Calculations on one impact of a neutral 50 eV Ar atom on fluorinated monoclinic HfO2(-111), with 18.3 F per nm² (incident along the normal, aimed at a point 0.1 Å from the highest Hf atom, on a line that passes 0.54 Å from F 1.8 Å above the top and 0.10 Å from Hf at the top, slab at 0 K, at the moment of the greatest force on the projectile) with r2SCAN molecular dynamics (remark: the total energy wasn't well conserved; one trajectory, not a mean) yield an instantaneous projectile kinetic energy of 23.25 eV. Calculations on one impact of a neutral 25 eV H atom on rearranged amorphous Si₃N₄ with F and NH (incident along the surface normal, aim point 0.1 Å from the topmost Si, trajectory 0.69 Å from F (0.6 Å above the top) and 0.10 Å from Si (0.8 Å below the top), T = 0 K, depth measured down from the topmost host atom (negative above)) with r2SCAN molecular dynamics (remark: one trajectory, not a mean; a learned potential made the glass) yield an Ek(projectile) at t = 6.1 fs of 14.83 eV, an Ek(projectile) at t = 7.1 fs of 20.52 eV, an Ek(projectile) at t = 9.1 fs of 21.06 eV, an Ek(projectile) at t = 11.8 fs of 4.16 eV, an Ek(projectile) at t = 14.9 fs of 20.98 eV and an Ek(projectile) at t = 16.9 fs of 21.51 eV. Calculations on one impact of a neutral 50 eV Ar atom on Si(111):H (one H per top Si atom) after exchange of 7.8 H per nm² for F (normal incidence, aim point 0.1 Å from the highest-lying Si, line–atom distances 0.10 Å (F, 1.6 Å above top) and 0.10 Å (Si, at top), 0 K slab, depth = distance below the highest host atom, negative when above) with r2SCAN molecular dynamics (remark: one trajectory, not a mean) yield an Ek(projectile) at t = 44.5 fs of 1.29 eV, an Ek(projectile) at t = 69.6 fs of 1.13 eV, an Ek(projectile) at t = 99.3 fs of 0.66 eV, an Ek(projectile) at t = 136.9 fs of 0.60 eV, an Ek(projectile) at t = 206.4 fs of 0.71 eV and an Ek(projectile) at t = 241 fs of 0.74 eV. Calculations on one impact of a neutral 25 eV Ar atom on (101) face of α-cristobalite SiO₂ functionalized with 4.9 Si–H per nm² (straight down the normal, aimed 0.66 Å off the H atom sitting 0.8 Å above the top and 1.16 Å off the Si atom sitting 0.5 Å below the top, slab at 0 K, at the point of strongest force on the projectile) with r2SCAN molecular dynamics (remark: the total energy wasn't well conserved; one trajectory, not a mean) yield an instantaneous projectile kinetic energy of 6.27 eV.